Calculated properties

| Crystal | Symmetry | Functional | Remark | Result | experiment |
|---|---|---|---|---|---|
| orthorhombic perovskite NaNiF3 | - | r2SCAN | - | largest atomic moment 1.69 μB; magnetisation 0.00 T; lead of parallel spins over the best other order -63 meV per magnetic atom | ordered moment = 2 μB (orthorhombic, for Ni, 4.2 K); NaNiF3 (phase not stated): saturation moment per atom = 0.0118 μB (in a saturating field, 77 K, weak ferromagnetic moment of canted antiferromagnet) |
| Ba3CuCoVO8 | Cm | r2SCAN+U | - | largest atomic moment 2.62 μB; magnetisation 0.16 T; lead of parallel spins over the best other order 69 meV per magnetic atom | - |
| Fe3V3O8 | R-3m | r2SCAN | - | largest atomic moment 3.65 μB; magnetisation 0.55 T; size of the spin polarisation at Fermi level 100 % | - |
| K3Cr4O8 | R-3m | PBE | - | largest atomic moment 2.28 μB; magnetisation 0.67 T; size of the spin polarisation at Fermi level 100 %; lead of parallel spins over the best other order 0.0 meV per magnetic atom | - |
| BaCo5Ga6 | P6/mmm | r2SCAN | the magnetic order is undecided | largest atomic moment 1.97 μB; magnetisation 0.00 T; size of the spin polarisation at Fermi level 0.0 %; lead of parallel spins over the best other order -2 meV per magnetic atom | - |
| Ca3Mn2Bi2Te2 | R-3m | r2SCAN | - | largest atomic moment 4.32 μB; magnetisation 0.00 T; lead of parallel spins over the best other order -212 meV per magnetic atom | - |
| KFe2S3 | Cmcm | PBE | - | largest atomic moment 2.27 μB; magnetisation 0.00 T; lead of parallel spins over the best other order -207 meV per magnetic atom | - |
| Sr2TlIn | Fm-3m | r2SCAN | - | largest atomic moment 0.30 μB; magnetisation 0.00 T; size of the spin polarisation at Fermi level 27 % | - |
| AcCoO3 | Imma | r2SCAN+U | - | largest atomic moment 2.03 μB; size of the spin polarisation at Fermi level 100 % | - |
| TlCrCl3 | I4/m | PBE | - | largest atomic moment 2.95 μB; magnetisation 0.00 T; lead of parallel spins over the best other order -283 meV per magnetic atom | - |
| KMoF4 | C2/c | r2SCAN | - | largest atomic moment 1.65 μB; magnetisation 0.00 T; lead of parallel spins over the best other order -9 meV per magnetic atom | - |
| NiV2S4 | Fd-3m | PBEsol | - | largest atomic moment 0.37 μB; magnetisation 0.09 T; size of the spin polarisation at Fermi level 27 %; lead of parallel spins over the best other order 4 meV per magnetic atom | - |
| NiFe2O4 | Pmma | r2SCAN+U | - | largest atomic moment 3.92 μB; magnetisation 0.00 T; lead of parallel spins over the best other order -173.3 meV per magnetic atom | NiFe2O4 (inverse spinel, Fd-3m): ordered moment = 4.86 μB (for Fe, tetrahedral A site, neutron diffraction); NiFe2O4 (trevorite, Fd-3m): saturation magnetisation = 0.339 T |
| Sr2Eu2P2O | I4/mmm | r2SCAN+rVV10 | the magnetic order is undecided | largest atomic moment 6.57 μB; magnetisation 0.93 T; size of the spin polarisation at Fermi level 80 %; lead of parallel spins over the best other order 0.0 meV per magnetic atom | - |
| NaBa2GdTe4 | I-42d | r2SCAN+rVV10 | the magnetic order is undecided | largest atomic moment 7.05 μB; magnetisation 0.24 T; lead of parallel spins over the best other order 0.0 meV per magnetic atom | - |
| V3O4 | Cmmm | r2SCAN+U | the magnetic order is undecided | largest atomic moment 1.86 μB; magnetisation 0.00 T; size of the spin polarisation at Fermi level 0.0 %; lead of parallel spins over the best other order -135 meV per magnetic atom | - |